Computed values

tetragonal AgPd5Al4 intermetallic (P4/mmm, no. 123) / PBEsol / N(E) within ~0.2 eV of EF: 0.325 states/eV per atom / Hill shear modulus: 52.49 GPa / isotropic Young's modulus in the Voigt–Reuss–Hill (VRH) scheme: 142.3 GPa / C11: 209.0 GPa / C12: 134.9 GPa / C13: 149.5 GPa
Sn3SSe5 (R3), +2.4% shear strain between [1-100] and [11-20] / r2SCAN+D3(BJ) (remark: without LO-TO splitting) / highest-frequency Γ mode without LO–TO splitting: 293 cm^-1